Computed values

NbSi2C3 [P3m1, #156] by rVV10 → average DOS within approximately ±0.2 eV of the Fermi level 0.377 states/eV per atom
NbTaRuCo5 [Pmm2, #25], at a pressure of 7.5 GPa by LAK → average DOS within approximately ±0.2 eV of the Fermi level 0.625 states/eV per atom
SrNi2As2 [I4/mmm, #139] by PBE → average DOS within approximately ±0.2 eV of the Fermi level 0.640 states/eV per atom
TaNbS5 [Pm, #6] by WC → average DOS within approximately ±0.2 eV of the Fermi level 0.577 states/eV per atom
MnNi3B2C2 [P-6m2, #187] by PBE → average DOS within approximately ±0.2 eV of the Fermi level 0.562 states/eV per atom, spin polarisation near the Fermi level 17.87 %
Si2Al3 [Immm, #71] by LDA → average DOS within approximately ±0.2 eV of the Fermi level 0.413 states/eV per atom
fcc Ti by PBE → average DOS within approximately ±0.2 eV of the Fermi level 1.718 states/eV per atom, mean magnitude of the group velocity on the Fermi surface 3.392 10⁵ m/s, arithmetic mean of the Voigt and Reuss shear moduli 37.71 GPa, Young's modulus (Voigt–Reuss–Hill average) 101.3 GPa, elastic constant C11 133.3 GPa, elastic constant C12 94.80 GPa; vs measured: Ti (P63/mmc): Young's modulus = 120 GPa (polycrystal, 99.4 wt.% purity); Ti (phase not stated): shear modulus = 44 GPa (listed as C44 of isotropic polycrystal)
MgCuPCl [P4/mmm, #123] by PBE → average DOS within approximately ±0.2 eV of the Fermi level 0.682 states/eV per atom, mean magnitude of the group velocity on the Fermi surface 3.719 10⁵ m/s
Pb2FeNbO6 [P4/mmm], +1.6% uniaxial strain along [001] by revTPSS → average DOS within approximately ±0.2 eV of the Fermi level 0.265 states/eV per atom, spin polarisation near the Fermi level -43.23 %, maximum local spin moment 3.455 μB; vs measured: unstrained PbFe0.5Nb0.5O3 (alloy, rhombohedral perovskite, R3): ordered moment = 0.8 μB (polycrystal, for Fe, 77 K, neutron diffraction)
FeCoSeTe [Pmm2, #25], -2.25% (001) biaxial strain by LAK → average DOS within approximately ±0.2 eV of the Fermi level 0.620 states/eV per atom, mean magnitude of the group velocity on the Fermi surface 2.963 10⁵ m/s
Li2PdSb [F-43m] by AM05 → average DOS within approximately ±0.2 eV of the Fermi level 0.307 states/eV per atom, mean magnitude of the group velocity on the Fermi surface 8.164 10⁵ m/s
HfZr2CN2 [P3m1, #156] by LAK → average DOS within approximately ±0.2 eV of the Fermi level 0.277 states/eV per atom